Compound; Symmetry; System; Functional; Remark; Result
TiV8; I4/mmm; (110) surface; the study of adsorption in HSE06 (starting from r2SCAN's structures); -; "hydrogen adsorption energy calculated with the HSE06 hybrid functional -1.05 eV; OH adsorption energy (HSE06) -2.046 eV; difference in adsorption energy (H minus OH) at the HSE06 level 1.00 eV"
monoclinic MgZrAu4 (11-2); C2/m, no. 12; -; the study of adsorption in HSE06 (starting from r2SCAN's structures); -; "hydrogen adsorption energy calculated with the HSE06 hybrid functional -0.26 eV; sulfur adsorption energy calculated with the HSE06 hybrid functional -1.43 eV; HSE06 adsorption energy of H relative to that of S 1.17 eV"
tetragonal SmNiSb2 (001); P4/nmm, no. 129; -; the study of adsorption in HSE06 (starting from r2SCAN's structures); on one of two sides that nearly tie; "hydrogen adsorption energy calculated with the HSE06 hybrid functional -0.06 eV; HSE06 adsorption energy of H relative to that of Cl 2.23 eV"
B2 ScCu (110); -; -; the study of adsorption in HSE06 (starting from r2SCAN's structures); -; "hydrogen adsorption energy calculated with the HSE06 hybrid functional -0.93 eV; nitrogen adsorption energy calculated with the HSE06 hybrid functional -2.18 eV; HSE06 adsorption energy of H relative to that of N 1.24 eV"
antifluorite sodium oxide (111); -; -; the study of adsorption in HSE06 (starting from r2SCAN's structures); at this coverage; hydrogen adsorption energy calculated with the HSE06 hybrid functional -0.34 eV
hexagonal GaHf3N2 (0001); P63/mmc, no. 194; -; the study of adsorption in HSE06 (starting from r2SCAN's structures); -; hydrogen adsorption energy calculated with the HSE06 hybrid functional -1.44 eV
tetragonal TiVN2 (110); P4/mmm, no. 123; -; the study of adsorption in HSE06 (starting from r2SCAN's structures); -; "hydrogen adsorption energy calculated with the HSE06 hybrid functional 0.42 eV; OH adsorption energy (HSE06) -0.585 eV; difference in adsorption energy (H minus OH) at the HSE06 level 1.00 eV"
rhombohedral Zr3N (11-23); R-3c, no. 167; -; the study of adsorption in HSE06 (starting from r2SCAN's structures); -; "hydrogen adsorption energy calculated with the HSE06 hybrid functional -1.60 eV; chlorine adsorption energy calculated with the HSE06 hybrid functional -3.40 eV; HSE06 adsorption energy of H relative to that of Cl 1.80 eV"
rhombohedral Ba2YBiO6 (11-20); R-3, no. 148; -; the study of adsorption in HSE06 (starting from r2SCAN's structures); -; hydrogen adsorption energy calculated with the HSE06 hybrid functional -2.10 eV
cubic distrontium silicide (111); Fm-3m, no. 225; slab: large; the study of adsorption in HSE06 (starting from r2SCAN's structures); at this coverage; hydrogen adsorption energy calculated with the HSE06 hybrid functional 0.03 eV
tetragonal Pb3SnTe4 (110); P4/mmm, no. 123; -; the study of adsorption in HSE06 (starting from r2SCAN+rVV10's structures); at this coverage; hydrogen adsorption energy calculated with the HSE06 hybrid functional 0.96 eV
monoclinic HfTi5N5 (010); C2/m, no. 12; -; the study of adsorption in HSE06 (starting from r2SCAN's structures); -; "hydrogen adsorption energy calculated with the HSE06 hybrid functional -0.61 eV; chlorine adsorption energy calculated with the HSE06 hybrid functional -2.33 eV; HSE06 adsorption energy of H relative to that of Cl 1.71 eV"
monoclinic Hg3TeS2 (010); Cc, no. 9; -; the study of adsorption in HSE06 (starting from r2SCAN's structures); at this coverage; hydrogen adsorption energy calculated with the HSE06 hybrid functional 0.91 eV
hexagonal perovskite Ba3MgSb2O9 (11-20); -; -; the study of adsorption in HSE06 (starting from r2SCAN's structures); at this coverage; hydrogen adsorption energy calculated with the HSE06 hybrid functional 0.35 eV
cubic zinc oxide (110); F-43m, no. 216; -; the study of adsorption in HSE06 (starting from r2SCAN's structures); at this coverage; hydrogen adsorption energy calculated with the HSE06 hybrid functional 0.47 eV
Hf3ZnN; Cmcm; (130) surface; the study of adsorption in HSE06 (starting from r2SCAN's structures); -; hydrogen adsorption energy calculated with the HSE06 hybrid functional -1.28 eV
CuPtAsS2; Cmc21; (010) surface; the study of adsorption in HSE06 (starting from r2SCAN's structures); at this coverage; "hydrogen adsorption energy calculated with the HSE06 hybrid functional 0.57 eV; HSE06 adsorption energy of H relative to that of S -0.32 eV"
Li5Cu7; C2/m; (20-1) surface; the study of adsorption in HSE06 (starting from r2SCAN's structures); on one of two sides that nearly tie; "hydrogen adsorption energy calculated with the HSE06 hybrid functional -0.42 eV; HSE06 adsorption energy of H relative to that of S 2.11 eV"
orthorhombic Zr5Ge2Sb2 (100); Cmce, no. 64; -; the study of adsorption in HSE06 (starting from r2SCAN's structures); -; "hydrogen adsorption energy calculated with the HSE06 hybrid functional -0.77 eV; OH adsorption energy (HSE06) -1.672 eV; difference in adsorption energy (H minus OH) at the HSE06 level 0.90 eV"
chalcopyrite silver aluminium sulfide (110); -; -; the study of adsorption in HSE06 (starting from r2SCAN's structures); -; hydrogen adsorption energy calculated with the HSE06 hybrid functional 0.84 eV
cubic LuHfRu2 (110); Fm-3m, no. 225; -; the study of adsorption in HSE06 (starting from r2SCAN's structures); -; hydrogen adsorption energy calculated with the HSE06 hybrid functional -1.252 eV
orthorhombic Ca2AgAu2 (112); Immm, no. 71; -; the study of adsorption in HSE06 (starting from r2SCAN's structures); -; "hydrogen adsorption energy calculated with the HSE06 hybrid functional -0.18 eV; chlorine adsorption energy calculated with the HSE06 hybrid functional -2.32 eV; HSE06 adsorption energy of H relative to that of Cl 2.14 eV"
tetragonal Cd4BeTe5 (210); I-4, no. 82; -; the study of adsorption in HSE06 (starting from r2SCAN+rVV10's structures); -; hydrogen adsorption energy calculated with the HSE06 hybrid functional 1.48 eV
B4 magnesium selenide (10-10); -; -; the study of adsorption in HSE06 (starting from r2SCAN's structures); -; hydrogen adsorption energy calculated with the HSE06 hybrid functional 1.86 eV